Within LAK on r2SCAN geometries, an O atom (bonded to 2 In and 1 Ga; 2.82 Å from the defect) at an O vacancy (charge 0; the missing O was bonded to 1 In and 2 Ga; nearest metals Ga at 1.4 Å, In at 1.9 Å, Ga at 2.0 Å, In at 3.5 Å and In at 3.6 Å) in amorphous phase of In-Ga-Zn-O with 4:1:1 cation stoichiometry (remark: such values missed their lab check; a learned potential made the glass) is found to have a C_Q (e²qQ/h) of ¹⁷O of 3.61 MHz.

Within r2SCAN+rVV10, a C atom (bonded to H and 2 N; C-N 1.33 to 1.34 Å) of intact adsorbed 1,2,4-triazole on am-HfO2 with a surface OH concentration of 6.7 per nm² (adsorbed at a surface density of 0.84 × 10¹⁴ per cm²) (remark: one small patch, and a learned potential made the glass) is found to have an interatomic distance between bonded C and H atoms of 1.08 Å and a vertical position with respect to the top non-H surface atom prior to adsorption of -0.6 Å.

Within r2SCAN+rVV10, the reaction Hf(NMe2)4 → Hf(NMe2)3* + NMe2* (Hf(NMe2)4 = tetrakis(dimethylamido)hafnium) at a full inhibitor layer of bis(dimethylamino)dimethylsilane (bound by SiMe2(NMe2)2 → SiC4H12N* + C2H6N*; 1.3 per nm²), less one molecule per cell, on bare C54-TiSi2(001) (1.57 nm² cell) (remark: the slab has a lower form) is found to have a transition-state Hf–N distance (reacting atoms) of 3.17 Å, a transition-state Hf–Si distance (reacting atoms) of 2.58 Å and a transition-state N–Si distance (reacting atoms) of 3.54 Å.

Within r2SCAN-D4/SMD//B3LYP-D4 with 12 explicit outer waters, the aqueous equilibrium [CeF3(H2O)3] + F⁻ + H2O ⇌ [CeF4(H2O)4]⁻ (remark: the same calculation in ωB97M-V/SMD missed its lab check; the method's mean absolute error on like measurements is 1.9 log units; Ce's f orbital was held fixed, which can move it by several kJ/mol) is found to have a common logarithm of the equilibrium binding constant at 25 °C of 2.1.

Within r2SCAN-D4//ωB97X-D3(BJ), the gas-phase dissociative ionization e⁻ + SiMe2(OSiMe3)2 → (CH3)3SiOSi(CH3)OSi(CH3)3 + CH3⁺ + 2 e⁻ (parent molecule: octamethyltrisiloxane) (remark: not checked against measurements) is found to have a 0 K thermochemical limit for the reaction of 13.89 eV.

Within DFT (r2SCAN), a Ga atom (with a share of the trapped electrons; neighbours O at 1.92, 1.96 and 1.97 Å; nearest metal Zn at 2.46 Å; 2.87 Å from the defect) at an O vacancy holding one H (charge -1; as H on metal; the missing O was bonded to 1 In, 2 Ga and 1 Zn; nearest metals Zn at 1.8 Å, Ga at 2.2 Å, Ga at 2.4 Å, In at 2.5 Å and Ga at 2.9 Å) in InGaZnO4 (amorphous) (remark: not checked against measurements; a learned potential made the glass; it may ionize in a larger cell; metals trap two of the electrons, and in HSE06 such forms are almost never as stable as charge +1; includes a lasting rearrangement of the glass; without the cell's charged background, about 0.2 eV higher per unit of positive charge; with the core hole its sign may differ) is found to have a Ga 1s XPS binding energy shift (initial-state approximation) referenced to the mean of all Ga sites in the defect-free film of 0.26 eV and an initial-state ΔBE(Ga 1s) vs. the same atom without the defect of 0.25 eV.

Within RPBE//rev-vdW-DF2, the reaction Mo((CH3)3CN)2(N(CH3)2)* → Mo((CH3)3CN)(N(CH3)2)* + (CH3)3CN* on Si-terminated Mo3Si(110) is found to have an activation energy from the adsorbed reactant of 0.99 eV.

Within r2SCAN+rVV10 on r2SCAN geometries, an extra Ir atom in amorphous SiO2 (charge -1, Fermi level at mid-gap, mean over cells' lowest sites) (remark: not checked against measurements; a learned potential made the glass) is found to have a dissolution energy relative to bulk Ir of 5.99 eV and a solution energy relative to a free Ir atom of -1.58 eV.